| formula | space group | system | theory | remark | work function φ [eV] |
|---|---|---|---|---|---|
| Ag₃Al(112̄0) surface | R3̄m | 4.3 Å thick film | DFT-LDA | - | 4.68 |
| HgGaTeI | - | Ge(Ga) in a sheet, 1 of 9 replaced | r2SCAN+rVV10 | doubtful | 4.39 |